Simulation summary

A surface Zn atom (bonded to 3 O, and to F of the adsorbate; 1.7 Å below the adsorbate-free surface's top heavy atom) beside intact adsorbed SiF4 on bare, unpassivated amorphous InGaZnO4 (surface concentration Γ = 0.86 nm⁻²) was studied in r²SCAN on r²SCAN+rVV10 geometries (remark: one small patch, and a learned potential made the glass), where its Bader charge of Zn (ground state) equals 1.32 e and its Bader charge of Zn (with the core hole, counting its charge) equals 1.91 e.